First-principles data

Q: What does r2SCAN meta-GGA give for Ni2Al3 (P-3m1, No. 164) (D5₁₃ lattice, pulled along [2-1-10], other five stress components held at zero)?
A: The transverse strain along [01-10] at 15% tensile strain is -2.6 %.